First-principles data

Task: estimate the RPBE//rev-vdW-DF2 result for the elementary step CH3CH(CH3)OH* → CH3C(CH3)OH* + H* on Cl-covered Rh(111) with 6.0 preadsorbed Cl atoms per nm² (1.01 nm² cell) (remark: the barrier may be too high, as the path starts above the reactants' lowest state; the barrier may be too low, as DFT didn't follow the whole path; the reactant is unbound in this method, so this means little).
Answer: activation energy from the adsorbed reactant 1.15 eV

Q: What does optB88-vdW//rev-vdW-DF2 give for the reaction MoO2F2* → MoO2F* + F* on Mo(110) precovered with 10.7 F per nm² (1.12 nm² cell) (remark: the same calculation in rev-vdW-DF2 missed its lab check on clean surfaces' barriers; the layer rearranges into a higher form than its reference, and a lower one may exist; the layer has a lower arrangement that the search missed; the saddle has no imaginary mode on a rigid slab; an earlier saddle may be higher)?
A: The activation energy from the adsorbed reactant is 0.13 eV.

Task: estimate the optB88-vdW//rev-vdW-DF2 result for the reaction CH3C(CH2)CH3* → CH3C(CH2)CH2* + H* on Al-terminated NiAl(100) (remark: the same calculation in rev-vdW-DF2 missed its lab check).
Answer: activation energy from the adsorbed reactant 1.10 eV and apparent activation barrier, referenced to the gas-phase reactant -0.57 eV

Task: estimate the RPBE//rev-vdW-DF2 result for *H2O → *OH + *H on PF3*-precovered Ru(0001), 2.9 PF3* nm⁻² (1.02 nm² cell).
Answer: activation energy from the adsorbed reactant 1.11 eV, ETS − E(separately adsorbed products) 1.22 eV and ΔETS relative to the clean surface (gas-phase reference for both) 0.11 eV